DFT results

compound	space group	system	method	remark	result
Cu2CdSiTeSe3	Cm	Cu migration by the interstitial mechanism, charge: 1, path: the easiest	r2SCAN on a learned potential's paths	-	migration energy barrier 0.13 eV
hexagonal GaN	P63mc, No. 186	Pd hopping between interstitial positions, wurtzite, charge state +2, unpaired electrons: 2	DFT-r2SCAN	If the spin changes on the way, to 0 unpaired electrons, the barrier in r2SCAN could be as low as 0.41 eV; If the spin changes on the way, to 0 unpaired electrons, the barrier in HSE06 could be as low as 0.44 eV	E_mig within the (0 0 1) plane 0.62 eV; upper limit on E_mig for 3D diffusion 1.12 eV
hexagonal Si3N4	P63/m, No. 176	Zn hopping between interstitial positions, β-phase, charge state 0	DFT-r2SCAN	-	ΔE_m ([0 0 1] direction) 0.03 eV
YF3	-	B hopping between interstitial positions, orthorhombic, charge state +3	CCSD(T) embedded in RPA+	this method missed its lab check	barrier height for migration in the [0 1 0] direction 1.31 eV
GaAs	-	Ti–vacancy pair moving on the Ga sublattice, zinc-blende, charge state -2	DFT-HSE06	this method missed its lab check	E_mig for diffusion in three dimensions 1.88 eV
Fe3Ge	Pm-3m	Fe migration by the interstitial mechanism, path: the easiest	r2SCAN on a learned potential's paths	-	migration energy barrier 0.40 eV
tetragonal TiO2	P42/mnm, No. 136	Br hopping between interstitial positions, rutile, charge state +1	DFT-r2SCAN	-	barrier to long-range migration in three dimensions 0.94 eV
Ga2O3	C2/m	S migration by the vacancy mechanism, β-phase, on O's site, paired with a vacancy of O, charge 0	DFT-r2SCAN	-	ΔE_m ([0 1 0] direction) 3.37 eV; maximum saddle-point energy of jumps in which the solute moves 3.24 eV; upper limit on E_mig for (0 0 1) in-plane diffusion 4.10 eV; upper limit on E_mig for 3D diffusion 4.19 eV
orthorhombic Sr2RuO5	Pnma, No. 62	Sr vacancy diffusion, ion charge: 2, path: the easiest	r2SCAN on a learned potential's paths	-	migration energy barrier 1.24 eV
HfO2	-	Al–vacancy pair moving on the Hf sublattice, monoclinic, charge state -5	DFT-r2SCAN	The guest and the vacancy have formal charges of one sign, so they may repel, and be kept together only by the definition; this method missed its lab check	barrier height for migration in the [0 0 1] direction 2.05 eV
cubic SiC	F-43m, No. 216	N–vacancy pair moving on the C sublattice, 3C, charge state +2, unpaired electrons: 1	DFT-HSE06	-	barrier to long-range migration in three dimensions 4.47 eV; maximum saddle-point energy of jumps in which the solute moves 4.33 eV
cubic Ga8BiAs7	F-43m, No. 216	Ga hopping between interstitial positions, ion charge: 3, path: the easiest	r2SCAN on a learned potential's paths	-	migration energy barrier 0.86 eV
In2O3	-	Co hopping between interstitial positions, bixbyite, charge state +3	RPA+ on r2SCAN's orbitals	At the highest saddle the closed shell isn't the lowest electronic state; If the spin changes on the way, to 2 unpaired electrons, the barrier in r2SCAN in the smaller cell could be as low as 1.27 eV; If the spin changes on the way, to 4 unpaired electrons, the barrier in r2SCAN could be as low as 1.04 eV; If the spin changes on the way, to 4 unpaired electrons, the barrier in HSE06 could be as low as 0.83 eV; this method missed its lab check	E_mig for diffusion in three dimensions 1.88 eV
Y3Al5O12	Ia-3d	Cl migration by the interstitial mechanism, garnet, charge -1	DFT-HSE06	In r2SCAN a form with the displaced host atom further from the guest, or the host further rearranged, lies up to 0.7 eV below the lowest compact form	ΔE_m ([1 -1 1] direction) 0.98 eV
ZnSe	-	Cl–vacancy pair moving on the Se sublattice, zinc-blende, charge state +1	DFT-r2SCAN	this method missed its lab check	E_mig for diffusion in three dimensions 2.23 eV
GeO2	P42/mnm	C migration by the interstitial mechanism, rutile, charge +2	DFT-r2SCAN	-	barrier to long-range migration in three dimensions 3.16 eV